Sr15Ti16N32 (P4mm) was studied in r²SCAN (remark: the magnetic order is undecided), where its total magnetic moment per atom equals 0.01 Bohr magnetons per atom.